Within r2SCAN, Al₄Cu₃PtLa₂ (P4̄m2, No. 115) is found to have an absorption of a small sphere in water (400 to 700 nm) of 24 μm²/μm³ and an absorption of a small sphere in water (700 to 1350 nm) of 5.7 μm²/μm³.

Within r2SCAN+rVV10, ThCuTlTe₃ (Cmcm, No. 63) is found to have an electron mass (along a) of 0.38 m_e, an electron mass (along b) of 1.8 m_e and an electron mass (along c) of 7.6 m_e.

W₂Ti₃O₁₂ (Pbcn, No. 60) was studied in r2SCAN, where its r2SCAN gap without the coupling equals 2.74 eV.

Within r2SCAN+rVV10, AcDyRb₂Se₄ (P2/m, No. 10) is found to have an electron effective mass of 0.57 m_e.